DFT (PBEsol) gives Ta4Co3IrGe4 (space group R3m) an energy of mixing ΔE_mix (reference states: TaCoGe and TaIrGe, both in space group P-43m) of 14.60 meV/atom.